Simulation summary

Q: What does rev-vdW-DF2 give for CO adsorbed on Si-terminated PtSi(011) (axes b < a < c) with 5.1 Cl per nm² adsorbed beforehand (1.58 nm² cell)?
A: The shortest bond from adsorbate C to surface Pt is 1.96 Å and the C-O bond length within the adsorbate is 1.14 Å.